Formula; Symmetry; System; Functional; Remark; Result
θ-Al2O3; C2/m; Hf on Al's site next to Mg on Al's site, charge +1, spin 1/2, on the Al site with 6 O at a mean 1.93 Å and the Al site with 6 O at a mean 1.93 Å, about C1 symmetry, nucleus: O with 3 Al at 1.77 to 1.87 Å, 2.6 Å from the atom with the most spin; HSE06; HSE06, which gave the structure, may spread the hole too far; "isotropic ¹⁷O HFCC -12.7 MHz; anisotropic ¹⁷O hyperfine coupling constant b (A∥ = a + 2b) -12.3 MHz; oxygen-17 quadrupole coupling constant (QCC) 3.77 MHz; asymmetry parameter of the electric-field-gradient (EFG) tensor 0.40; integrated spin magnetization in the atom's Voronoi volume 0.069 electrons; atomic s spin population ρ_s (PAW sphere) 0.002 electrons"
monoclinic HfO2; P21/c; Os on Hf's site, charge +3, spin 1/2, about C1 symmetry, nucleus: O with 1 Os at 1.94 Å and 3 Hf at 2.27 to 2.43 Å, 1.94 Å from the atom with the most spin; PBEsol on HSE06 geometries; -; "isotropic ¹⁷O HFCC -2.89 MHz; anisotropic ¹⁷O hyperfine coupling constant b (A∥ = a + 2b) -15.0 MHz; oxygen-17 quadrupole coupling constant (QCC) -5.75 MHz; integrated spin magnetization in the atom's Voronoi volume 0.090 electrons"
monoclinic ZrO2; P21/c; C on O's site next to Y on Zr's site, charge +2, spin 1/2, on the O site with 3 Zr at a mean 2.09 Å, about C1 symmetry, nucleus: O with 4 Zr at 2.13 to 2.32 Å, 2.59 Å from the atom with the most spin; r2SCAN on HSE06 geometries; in a test radical the isotropic part was over 25% off the all-electron value; "isotropic ¹⁷O HFCC -9.49 MHz; anisotropic ¹⁷O hyperfine coupling constant b (A∥ = a + 2b) -2.41 MHz"
α-quartz SiO2; P3221; S on O's site next to Zr on Si's site, charge +1, spin 1/2, about C1 symmetry, nucleus: O with 1 Si at 1.61 Å and 1 Zr at 1.90 Å, 2.91 Å from the atom with the most spin; DD-PBE0 on HSE06 geometries; -; "isotropic ¹⁷O HFCC -4.57 MHz; anisotropic ¹⁷O hyperfine coupling constant b (A∥ = a + 2b) -2.53 MHz; oxygen-17 quadrupole coupling constant (QCC) -2.90 MHz; integrated spin magnetization in the atom's Voronoi volume 0.015 electrons"
hexagonal La2O3; P-3m1; Ni_La defect, charge 0, spin 3/2, about C3v symmetry, nucleus: O with 1 Ni at 1.86 Å and 3 La at 2.53 to 2.59 Å, 1.86 Å from the atom with the most spin, mean of 3 alike; PBEsol on HSE06 geometries; -; "isotropic ¹⁷O HFCC -11.5 MHz; anisotropic ¹⁷O hyperfine coupling constant b (A∥ = a + 2b) 6.02 MHz; oxygen-17 quadrupole coupling constant (QCC) -3.54 MHz; integrated spin magnetization in the atom's Voronoi volume 0.280 electrons"
HfZrO4; Pc; F on O's site next to W on Hf's site, polar orthorhombic phase, Hf and Zr in alternate (001) planes, charge +1, spin 1, on the O site with 2 Hf and 1 Zr at a mean 2.11 Å, about C1 symmetry, nucleus: O with 1 W at 2.07 Å, 2 Zr at 2.14 to 2.26 Å and 1 Hf at 2.24 Å, 2.07 Å from the atom with the most spin; PBEsol on HSE06 geometries; -; "isotropic ¹⁷O HFCC 0.74 MHz; anisotropic ¹⁷O hyperfine coupling constant b (A∥ = a + 2b) 2.71 MHz; oxygen-17 quadrupole coupling constant (QCC) -2.48 MHz; integrated spin magnetization in the atom's Voronoi volume 0.072 electrons"
magnesium oxide (MgO); Fm-3m; Al_Mg-Ti_Mg associate, charge +1, spin 1, about C2v symmetry, nucleus: O with 1 Al at 1.96 Å, 4 Mg at 2.08 to 2.30 Å and 1 Ti at 2.16 Å, 2.16 Å from the atom with the most spin, mean of 2 alike; PBEsol on HSE06 geometries; -; "isotropic ¹⁷O HFCC -0.44 MHz; anisotropic ¹⁷O hyperfine coupling constant b (A∥ = a + 2b) 1.13 MHz; oxygen-17 quadrupole coupling constant (QCC) -1.13 MHz; integrated spin magnetization in the atom's Voronoi volume 0.042 electrons"
monoclinic Ga2O3; -; Mg_Ga-Mg_Ga associate, charge 0, spin 1, on the Ga site with 4 O at a mean 1.84 Å and the Ga site with 6 O at a mean 2.00 Å, about C1 symmetry, nucleus: O with 3 Ga at 1.87 to 2.02 Å, 3.96 Å from the atom with the most spin; HSE06; -; "isotropic ¹⁷O HFCC -27.3 MHz; anisotropic ¹⁷O hyperfine coupling constant b (A∥ = a + 2b) -21.0 MHz; oxygen-17 quadrupole coupling constant (QCC) 0.94 MHz; asymmetry parameter of the electric-field-gradient (EFG) tensor 0.05; integrated spin magnetization in the atom's Voronoi volume 0.247 electrons; atomic s spin population ρ_s (PAW sphere) 0.008 electrons"
antiferrodistortive SrTiO3; -; Mn_Ti defect, charge 0, spin 3/2, about C1 symmetry, nucleus: O with 1 Ti at 1.92 Å, 1 Mn at 1.95 Å and 2 Sr at 2.66 to 2.69 Å, 1.95 Å from the atom with the most spin; HSE06; "some of the distortion may be the host's own; its structure isn't quite that of the measured centre"; "isotropic ¹⁷O HFCC 0.72 MHz; anisotropic ¹⁷O hyperfine coupling constant b (A∥ = a + 2b) 1.97 MHz; oxygen-17 quadrupole coupling constant (QCC) -3.75 MHz; asymmetry parameter of the electric-field-gradient (EFG) tensor 0.01; integrated spin magnetization in the atom's Voronoi volume 0.006 electrons; atomic s spin population ρ_s (PAW sphere) -0.001 electrons"
hafnon (HfSiO4); -; La_Hf-Y_Hf associate, charge 0, spin 1, about C1 symmetry, nucleus: O with 1 Si at 1.65 Å and 1 Hf at 2.09 Å, with the most spin; DD-PBE0 on HSE06 geometries; the defect's images may have set the spin's place; "isotropic ¹⁷O HFCC -28.4 MHz; anisotropic ¹⁷O hyperfine coupling constant b (A∥ = a + 2b) -46.9 MHz; oxygen-17 quadrupole coupling constant (QCC) -9.55 MHz; integrated spin magnetization in the atom's Voronoi volume 0.572 electrons"